Computed values

When an isolated slab with 6 metal-atom layers built from bulk ferroelectric Pca21 ZrO2 in the (001) orientation (polar axis c, at -3% biaxial strain, with 1 × (OH⁻ added on the positive face and H⁺ added on the negative face) per 25 Å² cell) is calculated with LDA on r2SCAN+rVV10 geometries (remark: not checked against measurements; sensitive to the arrangement of H), the vacuum level step across the film (positive-polarization side minus negative-polarization side) is -0.71 eV.
We ran CCSD(T)//ωB97X-D3(BJ) on the gas-phase dissociative electron attachment e⁻ + Hf(NMe2)(OH) → Hf(NMe2) + OH⁻ (remark: not checked against measurements) and found that its thermochemical threshold Eth(0 K) is 3.92 eV.
We ran r²SCAN on an O atom (bonded to 2 In and 2 Zn; 3.08 Å from the defect) at interstitial H (charge -1; as H on metal; nearest metals Zn at 1.6 Å, Zn at 2.0 Å, Zn at 2.5 Å, Zn at 2.7 Å and Zn at 3.1 Å) in amorphous In-Ga-Zn oxide (In:Ga:Zn = 1:1:4) (remark: such values missed their lab check; a learned potential made the glass; usually not the lowest form at this charge) and found that its electric quadrupole coupling constant C_Q of the O-17 nucleus is -3.34 MHz and its EFG tensor asymmetry is 0.76.
We ran r2SCAN+rVV10 on atomic Cl adsorbed on Si(111), with one OH on each top Si atom (coverage 0.87 per nm²) (remark: a self-trapped state could be lower; the gap nearly closes, so it's sensitive to the cell and method; an idealized termination; some Bader basins are ill defined) and found that its Bader charge on the adsorbate (net, positive for electron loss) is -0.72 e.
When Al in an interstitial position (Al(i)) in triclinic ordered GeSe0.75S0.25 [P-1] (an ordered alloy) is calculated with r2SCAN+rVV10 with HSE06 band edges (remark: a lower state may be missing), the transition level ε(3+/+) measured from the VBM is 0.39 eV and the transition level ε(3+/+) measured down from the CBM is 1.06 eV.
We ran rev-vdW-DF2//r2SCAN+rVV10 on a neutral P atom on Si's site in H-terminated Si(111) (1.15 nm² cell) (remark: r2SCAN+rVV10 missed its lab check) and found that its segregation energy from the eighth atomic layer to the top atomic layer (negative if favourable) is 0.18 eV, its segregation energy from the eighth atomic layer to the second atomic layer (negative if favourable) is -0.02 eV, its segregation energy from the eighth atomic layer to the third atomic layer (negative if favourable) is 0.02 eV, its segregation energy from the eighth atomic layer to the fourth atomic layer (negative if favourable) is 0.02 eV and its segregation energy from the eighth atomic layer to the top atomic layer, with that site's H gone to the gas as ½ H2 (negative if favourable) is -0.53 eV.
We ran HSE06 on P substituting for O (P(O)) in alpha-quartz SiO2 (net spin 1 μB at charge +4 and 0 μB at charge +3, in a metastable form at charge +4) (remark: it has rearranged away from the named sites; one charge is never the lowest (negative U); an unsure charge correction; one vibration describes it poorly; such barriers missed their lab check, and real ones can be far lower) and found that its electron capture barrier from Marcus theory (initial charge state +4) is 2.25 eV, its classical barrier to hole trapping by the defect in charge state +3, from configuration-coordinate curves is 0.93 eV and its Marcus barrier for hole capture in charge state +3 is 0.35 eV.
We ran r²SCAN on an O atom (bonded to 2 Ga and 1 Zn; 2.93 Å from the defect) at interstitial H (charge -1; as H on metal; nearest metals Ga at 1.6 Å, Zn at 3.1 Å, Zn at 3.2 Å, Ga at 3.2 Å and Zn at 3.3 Å) in amorphous InGaZnO4 of low density (5.24 g/cm³) (remark: such values missed their lab check; a learned potential made the glass; usually not the lowest form at this charge) and found that its electric quadrupole coupling constant C_Q of the O-17 nucleus is 4.06 MHz and its EFG tensor asymmetry is 0.29.
We ran DLPNO-CCSD(T)/CBS//B3LYP-D4 plus ωB97M-V/SMD solvation on the aqueous oxidation of the Ge-Si bond of GeH3-SiH3 (a cluster model of SiGe) by HO2⁻ (3 further explicit waters, etchant at 1 mol/L, multistep oxidation) (remark: this method missed its lab check) and found that its G_rel of the reactant complex (RC) at 25 °C, with the infinitely separated reactants set to zero is 32.8 kJ/mol, its G_rel of the 1st TS (forming Si–O bond, 25 °C, zero at separated reactants) is 35.3 kJ/mol, its intermediate Gibbs free energy w.r.t. reactants at infinite separation (unbroken bond, 25 °C) is 18.0 kJ/mol, its Gibbs energy of the second transition state relative to the separated reactants (Ge-O forms, Ge-Si breaks, O-O breaks and H transfer, 25 °C) is 37.8 kJ/mol and its ΔG of the product complex vs. separated reactants (25 °C) is -430.0 kJ/mol.
When CH2CC(a) → CHCC(a) + H(a) on IrAl(110)-Al/Ir is calculated with optB88-vdW//rev-vdW-DF2 (remark: not checked against measurements), the ΔE_rxn (species adsorbed separately) is 0.58 eV.
When gaseous GaMe3(PH3) (name: trimethyl(phosphine)gallium) is calculated with PBE0-D3(BJ)//ωB97X-D3(BJ) (remark: not checked against measurements; the ion is at best metastable), the vertical detachment energy of the anion is 0.97 eV.
We ran PBE0-D3(BJ)/SMD//B3LYP-D4 on the aqueous cleavage of the Sb-O bond of Sb(OH)2-OSb(OH)2 (a cluster model of the native oxide of a III-V compound of Sb) by HCl (3 further explicit waters, etchant at 1 mol/L, its parts already together, associative path) (remark: this method missed its lab check; in ωB97M-V/SMD it lies below a neighboring minimum, so is no barrier from that side) and found that its G(TS1) − G(separated reactants) for Sb–Cl bond formation with H transfer at 25 °C is 0.2 kJ/mol.
We ran PBEsol on r2SCAN+rVV10 geometries on rutile TiO2 ((100) film clamped to the lattice of WO2, space group C2, the ideal rutile cell's axes) (remark: not checked against measurements; one mode may be slightly unstable) and found that its a-axis Born effective charge averaged over the Ti atoms is 5.29 e, its ⟨Z*bb⟩ of Ti is 5.86 e, its mean Z*cc(Ti) is 7.56 e, its a-axis Born effective charge averaged over the O atoms is -2.64 e, its ⟨Z*bb⟩ of O is -2.93 e and its mean Z*cc(O) is -3.78 e.
We ran r²SCAN on wurtzite-type AlN with indium substituted on 8.33% of the cation sites (stress-free, one quasi-random Al44In4N48 cell, single domain) (remark: the same calculation in r2SCAN+rVV10 missed its lab check) and found that its 33 component of the piezoelectric strain tensor d is 4.9 pm/V, its 31 component of the piezoelectric strain tensor d is -2.1 pm/V, its 15 component of the piezoelectric strain tensor d is -2.8 pm/V and its d33,f of a substrate-clamped film along the c axis is 3.75 pm/V.
When NaCl-type MgO with 3 Be substituted for Mg per 16 formula units (one quasi-random cell, stress-free, space group P1) is calculated with r2SCAN+rVV10 (remark: not checked against measurements), the average length of the bonds to magnesium is 2.081 Å, the shortest Mg–X bond (X = any bonded atom) is 1.966 Å, the ECN of Mg is 5.8, the maximum magnesium offset with respect to its site in the ideal structure is 0.16 Å, the average length of the bonds to beryllium is 1.610 Å and the shortest Be–X bond (X = any bonded atom) is 1.559 Å.
We ran B3LYP-D4/C-PCM with no outer waters on [Au(C3H4N2)(H2O)]+ in water (linear, singlet, ligand bound by 1 ring N, protonated at ring N; ligand, in any protonation state: pyrazole) and found that its Au–N(ring) bond length is 2.007 Å and its Au–O distance to the aqua ligand is 2.082 Å.
When a C atom (in C4H12NSi; bonded to 3 H and Si; one of 2 alike) of reacted SiMe3(NMe2) (split into C4H12NSi (on Ga and N) and CH3 (on Ga)) on clean (10-10) surface of GaN (coverage 1.01 per nm²) is calculated with r2SCAN ΔSCF on r2SCAN+rVV10 geometries (remark: its lab check passed, but had no case like this; other products may be lower), the C 1s XPS binding energy referred to the vacuum level of the surface before adsorption and calibrated to a single measured peak is 289.37 eV.
We ran r2SCAN+rVV10 on the reaction AlH2* + F* → Al vacancy + AlH2F(g) at a top Al atom (originally bonded to 5 F) on 5-coordinate surface site on α-AlF3(01-12) (1.92 nm² cell) (remark: not checked against measurements) and found that its desorption energy of the volatile etch product is 4.42 eV.
We ran CCSD(T)//ωB97X-D3(BJ) on gaseous CH2=C=O (name: ketene) (remark: not checked against measurements; the ion is at best metastable) and found that its vertical detachment energy of the anion is 0.84 eV.
When the reaction cyclo[C(CH2CH3)(SiH2)CHCHCHCH]* → cyclo[C(CH2CH3)(SiH)CHCHCHCH]* + H* on Ni/Si-terminated NiSi(010) (axes b < a < c) is calculated with harmonic transition-state theory on RPBE//rev-vdW-DF2, the log10 of the forward rate coefficient in s⁻¹ at 200 °C is 11.7, the log10 of the forward rate coefficient in s⁻¹ at 300 °C is 12.0, the log10 of the forward rate coefficient in s⁻¹ at 400 °C is 12.2 and the log10(k_rev/s⁻¹) at 300 °C, per site at unit coverages is 9.2.
When the reaction Mo(EtCp)2* + O* → Mo(cyclo[C(CHCH3)CHCHCHCH])(EtCp)* + OH* on Mo(110) is calculated with optB88-vdW//rev-vdW-DF2 (remark: this method puts whole depositions too far uphill), the ΔE_rxn (species adsorbed separately) is 0.61 eV.
We ran PBEsol on HSE06 geometries on interstitial H (charge -1; 4.2 Å into the amorphous Si4O5N2 from the interface; nearest its centre are H at 0.0 Å, Si at 1.5 Å and H at 1.6 Å) in a stack of Si4O5N2/Si(001) (remark: atoms' shifts narrowly missed their lab check; one small model of the interface) and found that its initial-state Si 2p binding energy shift due to the defect, for a single atom 1.5 Å from the defect centre is -1.63 eV, its defect-induced O 1s BE shift without final-state effects (mean of 2 atoms 2.2 Å from the defect center) is -1.71 eV, its initial-state N 1s binding energy shift due to the defect, for a single atom 2.4 Å from the defect centre is -0.87 eV, its initial-state N 1s binding energy shift due to the defect, for a single atom 2.5 Å from the defect centre is -1.26 eV, its initial-state Si 2p binding energy shift due to the defect, for a single atom 2.8 Å from the defect centre is -0.79 eV and its initial-state O 1s binding energy shift due to the defect, for a single atom 3.2 Å from the defect centre is -1.39 eV.
When cubic La1 Pd3 S4 [Pm-3n] (r2SCAN structure) is calculated with HSE06 + Boltzmann transport with a constant mean free path (remark: the same calculation in r2SCAN missed its lab check; the mean Hall coefficient's sign depends on the scattering that is assumed), the low-field Hall coefficient R0 at T = 295 K is 4.66 ×10⁻¹⁰ m³/C.
We ran LAK on r2SCAN geometries on a Ga atom (neighbours O at 1.88, 1.91, 1.97 and 1.98 Å; H at 1.61 Å; nearest metal Ga at 2.83 Å; 1.61 Å from the defect) at an O vacancy holding one H (charge 0; as H on metal; the missing O was bonded to 3 Ga; nearest metals Ga at 1.7 Å, Ga at 1.8 Å, Ga at 2.1 Å, Ga at 3.4 Å and Ga at 3.4 Å) in amorphous Ga2O3 (remark: a learned potential made the glass; this form is never the stable one in HSE06) and found that its spin-up minus spin-down s-electron count in the atomic PAW sphere is 0.025 electrons, its atomic p spin population (PAW sphere) is 0.028 electrons and its spin-up minus spin-down d occupation in the atom's PAW sphere is 0.006 electrons.